Within PBEsol on HSE06 geometries, a rhenium-for-gallium substitution (Re_{Ga}) in InGaZnO4 (P2/m, No. 10) (Ga and Zn ordered in rows, charge +2, spin 1, about Cs symmetry, nucleus: Re with 5 O at 1.81 to 2.10 Å, part of the defect and with the most spin) (remark: transition-metal guests' couplings missed their lab check; the orbital term is left out, and may be large) is found to have an anisotropic ¹⁸⁷Re hyperfine constant b (A∥ = a + 2b) of 108 MHz.